| Compound | Case | Method | E$_{vac}$ − E$_{VBM}$ [eV] |
|---|---|---|---|
| β-silicon carbide(110) slab | H-terminated 13.9 Å slab | DFT (PBE) | 5.07 |